Li2GaBSe4 (I-4) (on the lattice of Li2GaBS4) was studied in PBEsol0, where its calculated electronic band gap equals 3.40 eV.
Au3NbSe3Te (R3m) was studied in r2SCAN, where its hole conductivity effective mass (directional harmonic mean) equals 0.396 m0.
rhombohedral LaFeO3 (-1.2% (0001) biaxial strain) was studied in HSE06 (remark: doubtful), where its calculated electronic band gap equals 1.82 eV.
Within mTASK, KBa2SbO (P4/mmm) is found to have a m_e* of 0.26 m0.
TiVGe (Pmmn) was studied in PET-OMAD-S (machine-learned potential) (remark: doubtful: it relaxed to a cell whose proportions differ from the given one's by over 8%), where its formation energy from the elements equals -0.63 eV per atom.
V3Ag (Cmmm) was studied in HSE12s (remark: doubtful: it relaxed to a cell whose proportions differ from the given one's by over 8%), where its average DOS within approximately ±0.2 eV of the Fermi level equals 0.679 states/eV per atom, its ⟨v_F⟩ equals 4.409 10⁵ m/s, its arithmetic mean of the Voigt and Reuss shear moduli equals 46.44 GPa, its Young's modulus (Voigt–Reuss–Hill average) equals 127.8 GPa, its polycrystalline Poisson's ratio ν (Hill average) equals 0.376 and its longitudinal wave speed c_L in a polycrystal equals 5.513 km s⁻¹.
Within PBEsol, KAg3SnSe4 (P-43m) is found to have a volume per atom of 30.7 Å³ per atom.
Within PBEsol+SOC, zinc blende HgTe (+1.5% biaxial strain parallel to (110), zero out-of-plane strain) is found to have an energy relative to the unstrained structure of 4.257 meV/atom and an average in-plane stress (tensile positive) of 1.345 GPa.
LaCo2Si2 (Fmmm) was studied in PBEsol+DMFT, where its largest long-lived d-shell local moment in the paramagnetic state equals 0.191 μB, its max. instantaneous d moment equals 1.394 μB and its quasiparticle mass renormalisation equals 1.274.
rhombohedral Bi (R-3m) (-0.8% (11-20) biaxial strain) was studied in HSE12, where its lowest optical phonon frequency at Γ (imaginary shown as negative) equals 96.46 1/cm.
Within r2SCAN+SOC, Hf2Ge (I4/mcm) (-3% biaxial strain in the (001) plane) is found to have an average DOS within approximately ±0.2 eV of the Fermi level of 0.432 states/eV per atom, an energy relative to the unstrained structure of 35.66 meV/atom and an average in-plane stress (tensile positive) of -9.957 GPa.
HgZn3S4 (Cm) (pressure: 1 GPa) was studied in r2SCAN+D3(BJ)-ATM, where its calculated direct band gap equals 1.690 eV.
Li6OSI2 (Fm-3m) was studied in HSE06, where its density equals 3.369 g/cc, its mean nearest-neighbor separation equals 2.242 angstrom, its length of lattice vector a equals 8.782 angstrom and its average first-shell bond length around the Li site equals 1.967 angstrom.
In2PbBr2I2 (C2/m) was studied in PBEsol, where its lowest optical phonon frequency at Γ (imaginary shown as negative) equals 27.70 1/cm, its ε_∞ (isotropic average) equals 7.328 and its n_avg (long-wavelength limit, mean over directions) equals 2.707.
Within PBEsol, BaNaN (I4mm) (remark: doubtful: the gap is so narrow that the bands may be inverted) is found to have a m_e* of 0.17 m0.
Within HSE06, ScYN2 (Pmmn) (in the ScInN2 lattice) is found to have a calculated direct band gap of 0.808 eV.
LiCuGa2Se4 (I-4) (+1.5% uniaxial deformation along [110], cell otherwise fixed) was studied in r2SCAN, where its energy relative to the unstrained structure equals 1.420 meV/atom and its uniaxial stress (tension positive) equals 1.329 GPa.
Within HSE06, Hf5TiSn2 (I4/mmm) is found to have an average DOS within approximately ±0.4 eV of the Fermi level of 0.741 states/eV per atom and a highest Γ-point phonon frequency of the simulation cell of 178.1 1/cm.
Mg2ZnCd3S2Se4 (P1) was studied in r2SCAN, where its formation energy from the elements equals -1.05 eV per atom.
LaSc5O9 (Cm) (-0.8% uniaxial strain along [010]) was studied in r2SCAN, where its lowest optical phonon frequency at Γ (imaginary shown as negative) equals 97.90 1/cm, its ε_∞ (isotropic average) equals 4.621 and its n_avg (long-wavelength limit, mean over directions) equals 2.150.
Within optB88-vdW, Co2Cd2Ge (P-3m1) is found to have a formation energy from the elements of 0.06 eV per atom.
Within HSE06, Ga2AlAsSb2 (I-4m2) (under uniaxial strain of -1% in the [110] direction) is found to have an average DOS within approximately ±0.2 eV of the Fermi level of 0.340 states/eV per atom.
Within SCAN, LaFeF6 (Fm-3m) is found to have a highest spin magnetic moment among all atomic sites of 4.307 μB.
TiNb3 (Fm-3m) was studied in r2SCAN, where its length of lattice vector a equals 6.572 angstrom, its density equals 7.643 g/cc and its mean nearest-neighbor separation equals 2.846 angstrom.